Simulation summary

* PdGe (palladium monogermanide) in R-3m: PBEsol+DMFT maximum long-time d-shell magnetic moment in the paramagnetic phase 0.017 μ_B, largest instantaneous d-shell moment m_inst 0.754 μ_B, quasiparticle mass renormalization 1.016